Computed values

r²SCAN gives BaAg5 (space group P6/mmm) (r2SCAN structure) an areal ballistic conductance for transport normal to the (0001) plane of 0.679 ×10¹⁵ S/m², an areal ballistic conductance for transport normal to the (10-10) plane of 0.393 ×10¹⁵ S/m², an areal ballistic conductance for transport normal to the (11-20) plane of 0.415 ×10¹⁵ S/m² and an areal ballistic conductance for transport normal to the (10-11) plane of 0.596 ×10¹⁵ S/m².
r2SCAN + SOC predicts that Hf3P2 (space group Pnma, no. 62) (r2SCAN-relaxed structure, b < c < a) has an areal ballistic conductance for transport normal to the (001) plane of 0.232 ×10¹⁵ S/m², an areal ballistic conductance for transport normal to the (100) plane of 0.227 ×10¹⁵ S/m², an areal ballistic conductance for transport normal to the (010) plane of 0.223 ×10¹⁵ S/m², an areal ballistic conductance for transport normal to the (110) plane of 0.225 ×10¹⁵ S/m², an areal ballistic conductance for transport normal to the (101) plane of 0.236 ×10¹⁵ S/m² and an areal ballistic conductance for transport normal to the (011) plane of 0.230 ×10¹⁵ S/m².